First-principles data

Q: What does r2SCAN with a full core hole give for an O atom (neighbours Ga at 1.83 Å (which has 4 O), Zn at 2.04 Å (4 O), Zn at 2.08 Å (4 O), Zn at 2.23 Å (5 O); 3.88 Å from the defect) at an O vacancy (charge +2; the missing O was bonded to 4 Zn; nearest metals Zn at 1.6 Å, Zn at 1.9 Å, Zn at 2.2 Å, Zn at 2.5 Å and Zn at 3.1 Å) in a-GaZnO (Ga:Zn = 1:5) (1 eV broadening, energy scale calibrated to ZnO's measured peak) (remark: such values missed their lab check; a learned potential made the glass; includes a lasting rearrangement of the glass)?
A: The onset of the O K-edge absorption (where the cross-section reaches 0.25 Mb) is 532.05 eV, the centroid of the O K-edge absorption (over 528 to 548 eV) is 538.50 eV, the peak energy of the O K-edge absorption (1st of 2 peaks) is 534.1 eV and the peak energy of the O K-edge absorption (2nd of 2 peaks) is 541.5 eV.